Calculated properties

optB88-vdW run on tetragonal Ti3Mo2Co (space group P4/mmm), (101) slab, 11.6 Å film finished: net spin moment = 0.00 Bohr magnetons per atom
r²SCAN run on Fe4Co2Pt5Ni5 (space group Amm2), neutral Co-on-Ni antisite (site 4 of 4), 32-atom cell finished: mean outward displacement of first-shell atoms from the defect site = -0.003 Å, maximum atomic displacement in the host lattice = 0.031 Å